First-principles data

Task: estimate the r2SCAN-D4//ωB97X-D3(BJ) result for the gas-phase dissociative electron attachment e⁻ + GaMe2(iPr) → GaMe(iPr) + CH3⁻ (remark: not checked against measurements).
Answer: thermochemical threshold energy at 0 K 3.07 eV

Task: estimate the transition-state theory on r2SCAN+rVV10 result for (cyclopentadienyl)tris(dimethylamido)hafnium adsorbed on methyl-functionalized amorphous SiO2 (model of SiOCH) with 2.8 Si-CH3/nm² and 1.4 OH/nm² (1.45 nm² cell) (remark: not checked against measurements; one patch of a glass that a learned potential made; the slab may have a lower form).
Answer: Arrhenius activation energy of molecular desorption (250 °C) 0.92 eV, log10 of the prefactor of molecular desorption in s⁻¹ (250 °C) 19.6, log10 of the rate constant of molecular desorption in s⁻¹ (150 °C) 8.6, log10 of the rate constant of molecular desorption in s⁻¹ (250 °C) 10.7, log10 of the rate constant of molecular desorption in s⁻¹ (350 °C) 12.1 and log10 of the rate constant of molecular desorption in s⁻¹ (450 °C) 13.2

Task: estimate the PBEsol result for a substitutional beryllium impurity in fcc nickel (remark: the same calculation in RPBE missed its lab check).
Answer: isotropic principal value of the elastic dipole (positive if it expands the crystal) -3.8 eV

Task: estimate the RPBE//PBE0-D3(BJ) result for the gas-phase reaction Al(iPr-amd)Cl2 → Al(CH3CH(CH3)NC(CH3)NCHCH3)Cl2 + CH3 (iPr-amd: N,N'-diisopropylacetamidinate) (remark: not checked against measurements).
Answer: reaction enthalpy at 298 K 264.6 kJ/mol

Q: What does harmonic transition-state theory on optB88-vdW//rev-vdW-DF2 give for the reaction Ir(acac)3* → Ir(CH3C(O)CHC(CH2)O)(acac)2* + H* on Al/Ir-terminated IrAl(110) (acac: acetylacetonate) (remark: the same calculation in rev-vdW-DF2 missed its lab check on barriers)?
A: The log10 of the forward rate constant in s⁻¹ (200 °C) is 7.0, the log10 of the forward rate constant in s⁻¹ (300 °C) is 8.1, the log10 of the forward rate constant in s⁻¹ (400 °C) is 8.9, the log10 of the backward rate constant in s⁻¹ (300 °C, per site at unit coverages) is -3.4 and the log10 of the reaction probability per collision from the gas (300 °C) is -1.0.

Q: What does RPBE//r2SCAN+rVV10 give for the reaction 1/2 N2(g) → N(surface) on initially unpassivated copper (100) surface with nitrogen adsorbed to an areal density of 3.9 atoms/nm² (1.01 nm² cell) (remark: r2SCAN+rVV10 missed its lab check)?
A: The mean reaction energy (from zero up to this coverage) is 0.85 eV and the mean reaction energy (from 1.0 per nm² up to this coverage) is 0.80 eV.

Task: estimate the HSE06 result for an O vacancy near the interface of HfO2 on Si(001) (5.2 Å into the amorphous HfO2 from interface 2, the lower (001) face of Si against HfO2, at a site bonded to 3 Hf) (remark: one site in one model; one charge is only metastable; the glass itself may hold the carrier; this method missed its lab check).
Answer: vertical level above valence band of Si (charge 0 to +1) 0.15 eV, relaxation energy after the vertical transition (charge 0 to +1) 0.98 eV and mass-weighted displacement ΔQ between the charge states (+1/0) 4.2 amu^½ Å

Task: estimate the scalar-relativistic PBE0 result for a free pair of neutral copper and cesium atoms (lowest electronic state found, relative to the separate atoms) (remark: not checked against measurements).
Answer: interaction energy (0.8 Å apart) 443.0 eV, interaction energy (0.9 Å apart) 266.6 eV, interaction energy (1 Å apart) 163.0 eV, interaction energy (1.1 Å apart) 102.1 eV, interaction energy (1.2 Å apart) 65.38 eV and interaction energy (1.3 Å apart) 42.47 eV